Simulation summary

Within CCSD(T)//ωB97X-D3(BJ), the gas-phase dissociation PhPO3H2 → Ph + PO(OH)2 (parent molecule: phenylphosphonic acid) (remark: not checked against measurements) is found to have a 0 K bond dissociation energy of 4.42 eV.